Crystal & Space group & System & Method & Calculated band gap E$_g$ [eV] \\
\hline
Au2Ag8In & C2/m & (110) surface, 7.9 Å film & HSE06 & 0.0 \\